DFT results

* NbTaC2 (P4/mmm): optB86b-vdW c13 109.1 GPa, c33 761.0 GPa, c44 180.4 GPa
* InGa4P5 (I-4): DFT-PBEsol c13 58.43 GPa, c33 125.1 GPa, c44 61.53 GPa, Poisson's ratio (Voigt–Reuss–Hill average) 0.251, theoretical Vickers hardness (Hv, empirical model) 7.239 GPa, polycrystalline P-wave velocity 5.775 km s⁻¹
* TiAl (P4/mmm), same cell size and shape as MnAl: DFT-PBE c13 211.3 GPa, c33 267.2 GPa, c44 195.6 GPa
* Cs3RbClI3 (R-3m): DFT-PBEsol c13 9.18 GPa, c33 22.44 GPa, c44 9.49 GPa